r²SCAN predicts that Fe2Co3Ga (P-3m1) has a crystal elongation from the Wulff construction of 1, a flatness of the Wulff construction of 1.01, a weighted surface energy of the Wulff shape of 2.513 J m-2, an E_f of a 5 nm nanoparticle of -0.026 eV per atom and an equilibrium morphology sphericity of 0.96.
r2SCAN+U gives Mo2O6V (Pmn2_1, #31) a crystallographic density Dx of 5.69 g/cm^3, a decomposition energy ΔEd (compound minus competing phases) of 11 meV atom⁻¹ and a Fermi-level density of states of 0.04 per eV per atom.
r²SCAN predicts that MoN2Zr (P6_3/mmc, #194) has an E_form of -0.94 eV per atom.
HSE predicts that Bi7Ge8ScTe20 (P3m1, #156) has a calculated band gap of 1.18 eV.